Simulation summary

At the DFT-r2SCAN level, the (B_{Si} + Vac_{Si}) complex in zincblende Si0.5Ge0.5 (atomically ordered alloy, global-minimum geometry for each charge state q) (remark: the spin is unsure; not checked against measurements) shows a relaxation volume of the defect with charge -1, electron chemical potential at the VBM of -25.0 Å3, a relaxation volume at charge -1, Fermi level at the bottom of the conduction band of -22.2 Å3, a (dE_f/dε_∥)_min over orientations, (001) biaxial strain, tension positive, q = -1, EF = E_VBM of 152 meV/%, a maximum dE_f/dε over defect orientations for biaxial tensile strain in the (001) plane, q = -1, EF at the VBM of 181 meV/%, a strain sensitivity of the defect formation energy under [110] uniaxial tensile stress, signed minimum over orientations (q = -1, Fermi level at VBM) of 73 meV/% and a max. dE_f/dε over orientations (uniaxial stress ∥ [110], tensile ε > 0, q = -1, EF = E_VBM) of 94 meV/%.
According to DFT-r2SCAN, H-decorated O vacancy near the interface of amorphous Al2O3 on amorphous InGaZnO4 (2.0 Å into the a-Al2O3 from interface 2) (remark: one site in one model; not checked against measurements) has an Eb(H) at constant q = +1 (vs. free H atom, Eb > 0 means bound) of 4.17 eV.